Computed values

compound & system & method & in-plane strain for the best simple epitaxial match to (001)-oriented MgO [%] & minimum matching area on MgO(001) within 2% lattice mismatch [Å²] \\
\hline
C54 TiGe$_{2}$ & substrate: MgO(001) & r2SCAN & 4.2 & 132 \\